DFT-r2SCAN run on FeRh₄Zn₂Ge (P4/mmm) finished: mean Bader charge (Fe) = 0.76 e, mean Bader charge (Rh) = -0.55 e, mean Bader charge (Zn) = 0.48 e, mean Bader charge (Ge) = 0.46 e
DFT-r2SCAN run on CaLaPd₂Ge₄ (Amm2) finished: bulk modulus = 87 GPa
r2SCAN+U+rVV10 run on KCu₂MoCl₈ (P-1) finished: band centre from the valence band top (filled shells, Cl 3p) = -3.20 eV
r2SCAN shifted to the HSE06 gap run on RbHgScF₆ (P312) finished: refractive index at 589 nm (across c) = 1.49, refractive index at 589 nm (along c) = 1.45